First-principles data

Formula  Functional  Remark  Result
Al(CH3)F(ads) → Al(CH3)(ads) + F(ads) on the Rh(111) surface  rev-vdW-DF2  this method missed its lab check  intrinsic activation energy of the surface step, from the adsorbed reactant 1.46 eV
Mo(CO)_ads → Mo_ads + CO_ads on molybdenum (110)  RPBE//rev-vdW-DF2  the top lies below the separated reactants or products  intrinsic activation energy of the surface step, from the adsorbed reactant -0.05 eV
CH3CH(CH3)CHC(CH3)CH3(ads) → CH3C(CH3)CHC(CH3)CH3(ads) + H(ads) on the Ru(0001) surface  rev-vdW-DF2  this method missed its lab check  intrinsic activation energy of the surface step, from the adsorbed reactant 0.19 eV; Ea,app (from the gas-phase reactant) -1.16 eV